Calculated properties

1. Al2C2Hf3V (space group P3m1), (11-20) facet, 7.9 Å film: DFT (r2SCAN) (remark: doubtful) calculated band-gap energy 0.00 eV
2. Al2AuCaPd (space group Fmm2): DFT (r2SCAN) calculated band-gap energy 0.00 eV